Simulation summary

PdAs$_{2}$ (C2/c); DFT (LDA); G$_{H}$: 45.81 GPa; VRH Young's modulus: 118.8 GPa; VRH Poisson's ratio: 0.296; longitudinal wave speed c$_{L}$ in a polycrystal: 4.594 km s⁻¹; shear sound speed (polycrystalline): 2.471 km s⁻¹
CuAlBr4 (I-4); SOGGA; G$_{H}$: 7.16 GPa; VRH Young's modulus: 16.92 GPa; elastic modulus C$_{11}$: 14.66 GPa; elastic modulus C$_{12}$: 1.30 GPa; elastic modulus C$_{13}$: 8.77 GPa
Sr2SF2 (P-3m1); vdW-DF-C09; G$_{H}$: 34.68 GPa; VRH Young's modulus: 88.18 GPa; elastic modulus C$_{11}$: 102.6 GPa; elastic modulus C$_{12}$: 39.97 GPa; elastic modulus C$_{13}$: 45.54 GPa
Cu2TlGaS4 (I-4); MACE-MPA-0 (machine-learned potential); G$_{H}$: 23.55 GPa; VRH Young's modulus: 62.71 GPa; elastic modulus C$_{11}$: 79.99 GPa; elastic modulus C$_{12}$: 50.40 GPa; elastic modulus C$_{13}$: 53.59 GPa; elastic modulus C$_{33}$: 83.06 GPa
Sc$_{3}$SnO (Pm$\bar{3}$m); PET-OMAD-S (machine-learned potential); G$_{H}$: 46.76 GPa; VRH Young's modulus: 121.6 GPa; elastic modulus C$_{11}$: 155.6 GPa; elastic modulus C$_{12}$: 74.40 GPa; elastic modulus C$_{44}$: 51.40 GPa; VRH Poisson's ratio: 0.300
LaScMo10 (I4/mmm); PET-OMAD-S (machine-learned potential); G$_{H}$: 68.91 GPa; VRH Young's modulus: 181.9 GPa; highest phonon frequency at q = 0 for the cell used in the calculation: 250.0 cm^-1; E$_{mix}$ (ref. ScMo$_{5}$ and LaMo$_{5}$, both P4/mmm): 32.23 meV per atom; VRH Poisson's ratio: 0.320; longitudinal wave speed c$_{L}$ in a polycrystal: 5.224 km s⁻¹
Cd4SSe2Te (R3m); PET-OMAD-S (machine-learned potential); G$_{H}$: 27.15 GPa; VRH Young's modulus: 71.51 GPa; elastic modulus C$_{11}$: 97.24 GPa; elastic modulus C$_{12}$: 44.25 GPa; elastic modulus C$_{13}$: 51.52 GPa; elastic modulus C$_{33}$: 96.95 GPa
PdTl$_{2}$Br$_{6}$ (Fm$\bar{3}$m); DFT-PBEsol; G$_{H}$: 8.30 GPa; VRH Young's modulus: 22.03 GPa; elastic modulus C$_{11}$: 28.44 GPa; elastic modulus C$_{12}$: 17.59 GPa; elastic modulus C$_{44}$: 11.04 GPa
Sn2Bi2STe4 (P-3m1); DFT (LDA); G$_{H}$: 27.19 GPa; VRH Young's modulus: 67.48 GPa; elastic modulus C$_{11}$: 86.26 GPa; elastic modulus C$_{12}$: 23.53 GPa; elastic modulus C$_{13}$: 30.29 GPa
ordered Ga$_{0.5}$Al$_{0.5}$Te (P$\bar{6}$m2); PET-OMAD-S+D3(BJ) (machine-learned potential); G$_{H}$: 17.95 GPa; VRH Young's modulus: 46.13 GPa; elastic modulus C$_{11}$: 76.81 GPa; elastic modulus C$_{12}$: 24.59 GPa; elastic modulus C$_{13}$: 16.78 GPa; elastic modulus C$_{33}$: 56.61 GPa
KPbSb (P6$_{3}$mc); DFT (LDA); G$_{H}$: 13.82 GPa; VRH Young's modulus: 34.72 GPa; elastic modulus C$_{11}$: 47.26 GPa; elastic modulus C$_{12}$: 17.44 GPa; elastic modulus C$_{13}$: 15.56 GPa
PbB$_{2}$ZrSO$_{5}$ (P1); SevenNet-l3i5 (machine-learned potential); G$_{H}$: 27.28 GPa; VRH Young's modulus: 69.87 GPa; highest phonon frequency at q = 0 for the cell used in the calculation: 1293 cm^-1; E$_{mix}$ (ref. PbB$_{2}$ZrO$_{6}$ and PbB$_{2}$ZrS$_{6}$, both R$\bar{3}$): 6.542 meV per atom; VRH Poisson's ratio: 0.281; longitudinal wave speed c$_{L}$ in a polycrystal: 4.250 km s⁻¹